Task: estimate the PBEsol on HSE06 geometries result for an aluminum–oxygen divacancy (Va_Al–Va_O) in θ-Al2O3 (#12) (charge +1, spin 1, on the Al site with 4 O at a mean 1.77 Å and the O site with 3 Al at a mean 1.83 Å, about C1 symmetry, nucleus: Al with 4 O at 1.76 to 1.79 Å, 6.04 Å from the atom with the most spin) (remark: the isotropic part lacks core polarization).
Answer: isotropic ²⁷Al hyperfine coupling a -6.66 MHz and axial ²⁷Al hyperfine coupling b (A∥ = a + 2b) 0.43 MHz

Q: What does r2SCAN on HSE06 geometries give for the oxygen interstitial (O_i) in wurtzite AlN (#186) (charge -1, spin 1/2, about Cs symmetry, nucleus: Al with 4 N at 1.84 to 1.89 Å, 3.68 Å from the atom with the most spin, mean of 2 alike) (remark: this charge is never the stable one; the isotropic part lacks core polarization)?
A: The isotropic ²⁷Al hyperfine coupling a is 1.84 MHz and the axial ²⁷Al hyperfine coupling b (A∥ = a + 2b) is 1.15 MHz.